Calculated properties

Crystal, Case, Functional, Remark, Result
atomic C coadsorbed with a pre-existing CO adlayer (3.6 nm⁻²) on Si-terminated CoSi2(111), lateral cell area: 1.12 nm², optB88-vdW//rev-vdW-DF2, the same calculation in rev-vdW-DF2 missed its lab check on clean surfaces, "E_f (vs. CH4(g), H2(g)) 3.54 eV"
hydrogen-free silicon oxycarbide glass with 9 atomic percent carbon (simulated as Si42C10O64), "reaction Si-C + H2 → Si-H + H-C of one molecule with one Si-C bond, at one 1.98 Å bond picked for a low transition state and for a low product, with the attacked Si bonded to 3 O and 1 C, and the leaving C to 4 Si at angles of 108°, 108° and 120° to the bond", r²SCAN+rVV10, "barely checked against measurements; the glass is a bond-switching model; other bonds change too; probably about 0.2 eV too low, to judge by coupled cluster on molecules", transition state energy ETS (referenced to the free gas and pristine glass) 1.75 eV; activation barrier ΔE‡ referenced to the molecule's most stable precursor state at the bond 1.88 eV
Si4O5N2 (amorphous), -, r²SCAN+rVV10, a learned potential made the glass, "mass density, ρ 2.50 g cm⁻³"
Cl-terminated Si(001)-(2×1), "reaction H(g) + Cl* → HCl(g) (abstraction by a radical) at a surface Si atom, lateral cell area of 2.36 nm²", HSE06-D3(BJ)//r²SCAN+rVV10 with a ωB97M-V cluster correction, not checked against measurements, "ΔE_ads before reaction (negative if bound) 0.01 eV; reaction energy from separated reactants to separated products -0.29 eV; product-complex energy relative to the separated reactants (products adsorbed, not yet desorbed) -0.48 eV; desorption energy E_des (gaseous product) 0.19 eV"
otherwise uncovered (110) surface of GaAs, "reaction H2(g) + CH3* → H* + CH4(g) (exchange with a surface group; the molecule's H atom bonds to the surface group's C atom, and the rest of the molecule stays on the surface) at a surface Ga atom, adjacent As-H group, surface supercell of 1.35 nm²", rev-vdW-DF2//r²SCAN+rVV10, not checked against measurements, "forward reaction barrier from the adsorbed state 1.37 eV; TS energy vs. separated reactants 1.31 eV; activation energy of the reverse reaction starting from the adsorbed products 1.50 eV; overall activation energy, largest rise from any state to a later one, with desorption included 1.37 eV"
amorphous In2O3 (a-In2O3), "In atom (bonded to 6 O; 3.91 Å from the defect) at an O vacancy (charge +2; the missing O was bonded to 3 In; nearest metals In at 2.1 Å, In at 2.1 Å, In at 2.3 Å, In at 3.5 Å and In at 3.6 Å)", r2SCAN, "not checked against measurements; a learned potential made the glass; includes a lasting rearrangement of the glass; without the cell's charged background, about 0.2 eV higher per unit of positive charge; with the core hole its sign may differ", initial-state In 1s core-level shift (CLS) from the mean In binding energy in the defect-free film -0.04 eV; defect-induced initial-state shift in the In 1s binding energy of the same atom -0.09 eV
one O-for-Si substitution 3.0 Å deep in NiSi2(111) with Si termination, structural relaxation displaces oxygen from the site, BEEF-vdW on rescaled rev-vdW-DF2 geometries, the same calculation in rev-vdW-DF2 missed its lab check on pure metals, formation energy of substitutional O on the Si site relative to H2O(g) − H2(g) and Si(s) 1.60 eV; segregation energy ΔE_seg referenced to a like site 4.6 Å beneath the surface (negative values favour this site) -0.01 eV
isolated Sr⁰–Tl⁰ atom pair, "vs. Ecm, classical scattering on the repulsive part of V(r), lowest state found", scalar-relativistic MP2, not checked against measurements, elastic momentum-transfer cross section Qm at 100 eV 5.65 Å²; elastic momentum-transfer cross section Qm at 300 eV 3.54 Å²; elastic momentum-transfer cross section Qm at 1000 eV 2.02 Å²; elastic momentum-transfer cross section Qm at 3000 eV 1.11 Å²
bare Mo(110) surface, "ordered monolayer of the carboxylic acid C19H38O2 (R-COOH → RCOO* + ½ H2, R = octadecyl), 4.77 × 10¹⁴ molecules/cm², 1 per cell", rev-vdW-DF2, "this kind of calculation missed its lab check; such tilts were far too large; a carboxylate has bent over, and binds through its carbon too", θ_tilt of the chains (vs surface normal) 35 °
BF3/a-InGaZnO4 with 6.9 surface OH groups per nm², "molecular adsorption, coverage 0.86 nm⁻²", rev-vdW-DF2//r²SCAN+rVV10, "not checked against measurements; partly dissociated, with a bond stretched by over 18%; one small patch, and a learned potential made the glass; the surface is metastable, as it has a lower form; a bond of the surface opens", adsorption energy E_ads (negative = exothermic) -1.60 eV
isolated C⁰–Nb⁰ atom pair, "pair energy minus the sum of the isolated-atom energies, lowest state found", scalar-relativistic r²SCAN, not checked against measurements, pair interaction energy at an interatomic distance of 0.125 Å 11345.6 eV; pair interaction energy at an interatomic distance of 0.15 Å 8191.0 eV; pair interaction energy at an interatomic distance of 0.2 Å 4793.8 eV; pair interaction energy at an interatomic distance of 0.25 Å 3102.2 eV; pair interaction energy at an interatomic distance of 0.3 Å 2065.5 eV; pair interaction energy at an interatomic distance of 0.35 Å 1410.5 eV
"amorphous-phase Al2O3, θ(F) = 7.2 nm⁻²", "ligand transfer F* + SiCl2(CH3)2 → Cl* + SiFCl(CH3)2, which hands Cl to a top Al atom (originally bonded to 2 O and 2 F), A = 1.11 nm² per surface cell", RPBE//r²SCAN+rVV10, "not checked against measurements; one patch of a glass that a learned potential made; the surface is metastable, as it has a lower form", "adsorption energy of the reactant in the initial state, negative when bound -0.08 eV; reaction energy from the separated reactants to the separated products -0.12 eV; final-state energy before desorption, relative to the separated reactants 0.01 eV; desorption energy of the product molecule -0.13 eV"
"aqueous conversion of [Fe(C2H4O7P2)(H2O)4]²⁻ (octahedral, quintet, ligand bound by 2 phosphoryl O, protonated at alcohol O) to [Fe(C2H5O7P2)(OH)(H2O)]²⁻ (tetrahedral, quintet, ligand bound by 2 phosphoryl O, protonated at alcohol O and phosphoryl O)", "balanced by liquid water; ligand, in any protonation state: 1-hydroxyethane-1,1-diphosphonate", r²SCAN-D4/SMD//B3LYP-D4 with no outer waters, not checked against measurements, standard Gibbs free energy change at 25 °C 3.7 kJ/mol
single Ti atom on freestanding 1H-MoS2 monolayer with an S divacancy formed by removing the top and bottom S atoms of one column, -, rev-vdW-DF2 on r²SCAN+rVV10 geometries, not checked against measurements, through-sheet diffusion barrier from where the atom lands 3.50 eV
reaction of the silicon oxynitride model cluster Si(OSiH3)2(OH)-NHSiH3 with aqueous OH⁻ to break the Si–N bond, "microsolvated by 3 extra waters, 1 mol/L etchant, associative route", ωB97M-V/SMD//B3LYP-D4, this method missed its lab check; ωB97M-V's Si-N barriers are far below those from measured etch rates, Gibbs free energy barrier at 25 °C (largest rise from the reactants or any preceding minimum) 46.8 kJ/mol; per-bond log10 TST rate (rate in s⁻¹) for 1 M etchant at T = 25 °C 4.6; Eyring log(k2/M⁻¹ s⁻¹) per bond at 25 °C and infinite dilution 6.1
electron-attachment-induced fragmentation of vapor-phase MoO2HCl into Mo(O)HCl⁻ and neutral O, -, B2GP-PLYP-D3(BJ)//ωB97X-D3(BJ), not checked against measurements, thermochemical threshold at 0 K 4.92 eV
4H-SiC, "silicon vacancy defect neighboring a nitrogen-on-carbon substitution (Vac_Si–N_C), 4H polytype, charge -2, C1 but nearly Cs symmetry, atom: the defect's N, with 3 Si as neighbours", r2SCAN, -, highest local vibrational mode (LVM) frequency with only this atom allowed to move 773 cm⁻¹; single-atom vibrational frequency along the axis of intermediate stiffness with all other atoms frozen 763 cm⁻¹; Einstein wavenumber along the softest principal axis (all other atoms fixed) 451 cm⁻¹
Rh vacancy on Rh-terminated Pnma Rh2Si(100), "bulk-terminated, minimum-surface-energy termination", r2SCAN, not checked against measurements; a lower form of the defect may exist, "E_form^eff (T = 300 °C, vs. bulk crystal at exact stoichiometry) 0.27 eV"
β-Si3N4(0001) with surface densities of 6.0 nm⁻² for NH2 and 6.0 nm⁻² for NH, "band of the symmetric N-H stretch of weakly hydrogen-bonded NH2 bonded to Si (the lower in wavenumber of 2 such; 2 modes per cell) at the reacting site after the step N-H* + MoCl5 → N-MoCl4* + HCl, A_cell = 1.5 nm²", r²SCAN+rVV10, the product may have lower forms, mean length of the bonds involved in the stretch 1.016 Å; bond-projected interatomic force constant in Cartesian coordinates 40.2 eV/Å²; H···Cl hydrogen-bond length 2.49 Å
w-ZnO:Mg with Mg at 41.7% of cation sites, "fully relaxed, single Zn28Mg20O48 SQS, single domain", PBEsol, not checked against measurements, "piezoelectric stress constant e33 1.43 C/m2; piezoelectric stress constant e31 -0.64 C/m2; piezoelectric stress constant e15 -0.46 C/m2; piezoelectric modulus e31,f of a laterally clamped film -1.43 C/m2"
fluorine-functionalized amorphous SiO2 at a coverage of 4.1 F/nm², "reaction RuO4 → RuO4 (which only trades O with the surface, and is left with no bond to it), lateral cell area 1.45 nm², under 10 Pa of gas", transition-state theory on optB88-vdW//r²SCAN+rVV10, r2SCAN+rVV10 missed its lab check on sticking probabilities; one patch of a glass that a learned potential made; the slab has a lower form; with estimated vibrations, "Ea(from adsorbed state, 250 °C) in the Arrhenius rate law 2.35 eV; decadic logarithm of the rate coefficient in s⁻¹ for reaction out of the adsorbed state at 250 °C -11.5; log10 of the reaction probability per surface collision at 250 °C -21.9"
Ge diffusion along the Σ5 (310)[001] symmetric tilt grain boundary in fcc Au, -, PBEsol, the same calculation in r2SCAN missed its lab check, "relative energy of substitutional Ge, referenced to the most stable Ge state there 0.00 eV; relative energy of the substitutional Ge–vacancy pair on Au sites, referenced to the most stable Ge state there 0.36 eV"
isolated slab of 6 cation layers cut parallel to the (100) plane of β-Ga2O3 (space group C2/m), "12.2 × 3.0 × 5.8 Å cell setting, bare surfaces, lateral lattice parameters relaxed, areas from the unrelaxed slab", one-shot HSE06 on r²SCAN+rVV10 orbitals and geometries, not checked against measurements, surface energy γ (mean of both faces) 0.51 J/m²; energy relative to the bulk β (C2/m) phase 93.8 meV per cation
reaction TiCpCl3* + SiCl3* → TiCpCl2* + SiCl4* on Si-terminated TiSi(210) (axes b < c < a), -, optB88-vdW//rev-vdW-DF2, this method puts whole depositions too far uphill, reaction energy with each species adsorbed separately 1.28 eV